Simulation summary

DFT (LDA) predicts that Ti3SnO8 (P3m1, #156) has a cell volume per atom of 25 Å³ per atom. DFT (LDA) gives rhombohedral Sb (R-3m, #166) (biaxially strained by +2.25% in the (0001) plane) (remark: doubtful) a density of electronic states g(E) within roughly 0.2 eV on either side of the Fermi level of 0.092 states/eV per atom. DFT (r2SCAN) gives AlGaPAs (Cm) a heat of formation of -0.6 eV per atom. DFT-PBEsol predicts that ordered Sn0.1Si0.4Ge0.5 (I-4m2, #119) (remark: without LO-TO splitting) has a highest-frequency Γ mode without LO–TO splitting of 394 cm^-1.